ordered Cd0.5Zn0.5Te (R3m) ((0001) biaxial strain, ε = -1.5%) was studied in PBEsol, where its strain energy E_s equals 3.887 meV/atom and its average in-plane stress (tensile positive) equals -1.298 GPa.